{"formula": "Sb2Ga2STe3Se2", "sg": "Cm", "xc": "r2SCAN+D3(BJ)", "remark": "doubtful: the cell and its end members may not have kept one structure", "energy of mixing from Sb2Ga2SSe5 and Sb2Ga2STe5 in the Cm structure [meV/atom]": 20.38}
{"formula": "Cd2ZnSe3", "sg": "P3m1", "case": "(11-20) face, 10.5 Å film", "xc": "HISS", "electron affinity [eV]": 3.93}
{"formula": "SnGeSe4", "sg": "Pc", "xc": "DD-r2SCANH", "computed widest gap near the Fermi level [eV]": 2.902, "computed gap between filled and empty levels [eV]": 2.902}
{"formula": "Zr5Ru", "sg": "P4/mmm", "case": "(1 1 0) face, 9.2 Å film", "xc": "HSE06 hybrid DFT", "computed band gap [eV]": 0.00}
{"formula": "La3Fe2B2N3", "sg": "I4/mmm", "case": "(100) surface, 5.5 Å film", "xc": "r2SCAN meta-GGA", "density of states within about 0.2 eV of the Fermi level [states/eV per atom]": 0.363, "spin polarisation near the Fermi level [%]": 4.85, "largest spin moment on one atom [μB]": 2.775}
{"formula": "CaCuO2", "sg": "Cmmm", "case": "neutral vacancy on the Cu sublattice (V_{Cu}) (10-fold site), 32-atom cell, from the pure elements", "xc": "DFT-LDA", "remark": "doubtful: it includes the strain energy of another functional's geometry", "formation energy [eV]": 0.03}
{"formula": "Ga4Al2P3As3", "sg": "Pm", "case": "neutral Ga-on-Al antisite (Ga_{Al}) (site 2 of 2), 24-atom cell, from the pure elements", "xc": "DFT (PBEsol)", "formation energy [eV]": 0.31}
{"formula": "Nb4InC2P", "sg": "P-6m2", "xc": "SevenNet-0 (machine-learned potential)", "formation energy [eV/atom]": -0.63}
{"formula": "Ca2MnO3", "sg": "P-3m1", "xc": "PBEsol+SOC", "largest spin moment on one atom [μB]": 4.432, "largest orbital moment on one atom, in size [μB]": 0.001}
{"formula": "Ti2CrCN2", "sg": "I4mm", "case": "neutral N interstitial (N_{i}), 30-atom cell", "xc": "r2SCAN meta-GGA", "remark": "not the ground state", "largest shift of a host atom [Å]": 0.640}
{"formula": "La2LuScO6", "sg": "P-6m2", "case": "Cl substituting for O (next to 3 Lu), 1 in 24", "xc": "HSE06 hybrid DFT", "net spin moment of the cell [μB]": 1, "largest spin moment on one atom [μB]": 0.057}
{"formula": "Mg2Cd3S3Te2", "sg": "Cm", "case": "As substituting for S (site 2 of 3), 1 in 9", "xc": "r2SCAN meta-GGA", "lattice constant a [Å]": 7.418, "lattice constant b [Å]": 4.283, "lattice constant c [Å]": 17.99, "mean distance from the doped site to its 4 nearest neighbours [Å]": 2.575, "change in volume per atom [%]": 0.353}